Calculated properties

Crystal; System; Method; Remark; Ionisation energy [eV]
SnSO4; sheet, -1% biaxial strain in its plane; PBEsol; -; 8.06
WSeTe; sheet; r2SCAN; doubtful; 5.47
AsNbSe₄; two-dimensional crystal; r2SCAN; doubtful; 5.51
gallium(II) sulfide; two-dimensional crystal; PBEsol; -; 6.24
GeSb₂Se₂Te₂; two-dimensional crystal; HSE06@PBE; doubtful: the step to a band edge, which was taken from another method's bands, may not hold here; 5.66
germanium selenide; two-dimensional crystal; PBEsol; -; 4.28
ordered PtS₀.₅Se₁.₅; two-dimensional crystal; HSE06; doubtful; 6.16
ordered Mo₀.₅W₀.₅S₂; two-dimensional crystal; PBEsol; -; 5.85
indium monosulfide; two-dimensional crystal; HSE06@PBE; -; 6.92
Cd2SnBr6; sheet; LDA+U; -; 6.70
Sn₂GeCdO₄; two-dimensional crystal, cell parameters taken from Sn₂GeZnO₄; PBEsol; doubtful; 4.43
Mg₅CdO₆; two-dimensional crystal; PBEsol; doubtful; 4.99
cadmium chloride; two-dimensional crystal; PBEsol; -; 7.90
ordered SbOCl₀.₅Br₀.₅; two-dimensional crystal; LDA; -; 7.17
BiSbTe3; sheet; PBE+D3(BJ); -; 5.09
ordered Sn₀.₅Ge₀.₅SSe; two-dimensional crystal, +2% uniaxial strain along the shortest lattice vector; WC; -; 5.97
ordered Sn₀.₅Ge₀.₅Se; two-dimensional crystal, -1% uniaxial strain along the shortest lattice vector; rev-vdW-DF2; doubtful: the k-points may have missed a band edge, or a crossing of bands; 4.93
GeSb2SeTe3; sheet, +1.2% uniaxial strain in its plane, at right angles to a shortest lattice vector; LDA; doubtful; 5.75
HfSSe; sheet, +1.6% uniaxial strain along a shortest lattice vector; HSE06; -; 6.34
InSe; sheet; HSE06; -; 6.45
bismuth tellurochloride; two-dimensional crystal, -0.8% uniaxial strain along the shortest lattice vector; HSE06+D3(BJ); doubtful; 6.30
Sn₅CdO₆; two-dimensional crystal, cell parameters taken from MgSn₅O₆; PBEsol; doubtful; 4.98
AlCl3; sheet; HSE06@PBE; -; 8.97
GaSbBr₆; two-dimensional crystal, biaxial in-plane strain ε = +6%; AM05; -; 6.75
ordered GaTe₀.₅Se₀.₅; two-dimensional crystal; PBE0@PBE; doubtful; 5.90
AlInCdSe₄; two-dimensional crystal; PBE+D3(BJ); -; 4.97
BiSb₃S₃Te₃; two-dimensional crystal, biaxial in-plane strain ε = +1.5%; HSE06; doubtful; 5.40
SnSSe; two-dimensional crystal; HSE06; doubtful; 6.02
WMoSe4; sheet; HSE06@PBE; -; 5.35
germanium carbide; two-dimensional crystal, -0.8% uniaxial strain along the shortest lattice vector; PBEsol; -; 4.92
tungsten ditelluride; two-dimensional crystal; PBE+SOC; -; 4.41
In4Ga2Se5S; sheet, +0.75% biaxial strain in its plane; PBEsol; doubtful; 5.96